DFT results

| crystal | space group | case | method | E_surf [J/m2] |
|---|---|---|---|---|
| CdSiN2 | I-42d, no. 122 | (110) surface, 6.7 Å film | r2SCAN | 1.98 |
| AgCuNiSn | Ama2, no. 40 | (010) surface, 4.5 Å film | r2SCAN | 0.84 |